Ca$_2$Cu$_4$ZnSi$_3$ in P$\bar{4}$m2 was studied in N12, where its electronic density of states near the Fermi level (within about 0.4 eV) equals 0.397 states/eV per atom.
Within r2SCAN+SOC, In substituting for Si (next to 3 Co and 1 Ni) in TaCoNiSi3 in R3m (1 in 12) is found to have an electronic density of states near the Fermi level (within about 0.4 eV) of 0.200 states/eV per atom.
Within PBEsol, Ta substituting for Mo (8-fold site) in Nb3WMo4 in P4/mmm (12.5% Ta) is found to have an electronic density of states near the Fermi level (within about 0.4 eV) of 0.607 states/eV per atom.
Within optB88-vdW, a neutral Zr-on-Ta antisite (site 1 of 3) in ZrTa5Mo6 in C2/m (24-atom cell) is found to have an electronic density of states near the Fermi level (within about 0.4 eV) of 0.966 states/eV per atom.